First-principles data

When oxygen vacancy (V_O) in the vicinity of the Al2O3/Ge(001) interface (6.0 Å deep in a-Al2O3 on the lower Ge(001) face, interface 2, 3 Al neighbours) is calculated with HISS (remark: one site in one model; one charge is only metastable; not converged with the cell's size; the same calculation in HSE06 missed its lab check), the trap energy E_T − E_V for the +1/0 transition, referenced to the Ge valence band is 1.87 eV.
We ran HSE06 on a Ge dangling bond (backed by three O) near the interface of GeO2 on Ge(111) (5.9 Å into the amorphous GeO2 from interface 2) (remark: one site in one model; its depth differs with its charge; this method missed its lab check) and found that its trap energy E_T − E_V for the +1/0 transition, referenced to the Ge valence band is 0.42 eV.